Calculated properties

formula & system & theory & remark & average reaction energy from zero to this coverage [eV] \\
\hline
OH-terminated Si(111) face (OH:Si = 1:1 in the top layer) after 0.9 OH per nm² are replaced by F & reaction OH(surface) + HF(g) → F(surface) + H2O(g), cell area 1.15 nm² & RPBE//r2SCAN+rVV10 & r2SCAN+rVV10 missed its lab check on metals & -0.37 \\